First-principles data

Within GGA-PBEsol, LiVF3 (R-3) (-4.5% biaxial strain in the (0001) plane) is found to have a total magnetic moment per atom of 0.0 μB per atom.

Ti2YScO6 (P3m1, no. 156) (under an applied pressure of 1.5 GPa) was studied in SCAN, where its total magnetic moment per atom equals 0.2 μB per atom.

MnCoNi6 (P4/mmm, no. 123) (biaxially strained by +1.6% in the (001) plane, cell otherwise fixed) was studied in GGA-PBEsol, where its total magnetic moment per atom equals 1.1 μB per atom.

Na2Mn2AsSb (P4mm, no. 99) (+2.4% [110] uniaxial strain) was studied in GGA-PBEsol, where its total magnetic moment per atom equals 0.0 μB per atom.

Mn2PI (P3m1, no. 156) was studied in rev-vdW-DF2, where its total magnetic moment per atom equals 0.0 μB per atom.

Li4Mn3O6 (P1, no. 1) was studied in PBE+U, where its total magnetic moment per atom equals 0.0 μB per atom.

CoFe (Cmmm, no. 65) was studied in rSCAN, where its total magnetic moment per atom equals 2.3 μB per atom. Experiment gives CoFe (CuZn type, Pm-3m) a saturation moment per atom of 2.35 μB (0 K, ordered state).

A sheet of VSe2 was studied in GGA-PBEsol, where its total magnetic moment per atom equals 0.2 μB per atom.

TiCo (Pm-3m, no. 221) was studied in GGA-PBE (remark: doubtful), where its total magnetic moment per atom equals 0.4 μB per atom.

Within rVV10, GeCr2SiTe6 (R3, no. 146) (under +2.25% shear between [1-100] and [11-20]) is found to have a total magnetic moment per atom of 0.6 μB per atom.

Within revPBE, Sn2SbVO6 (Pmm2) is found to have a total magnetic moment per atom of 0.1 μB per atom.

TiMoS2Te2 (P-6m2, no. 187) (biaxial ε∥ = +0.75%, (0001) plane) was studied in DFT-LDA, where its total magnetic moment per atom equals 0.0 μB per atom.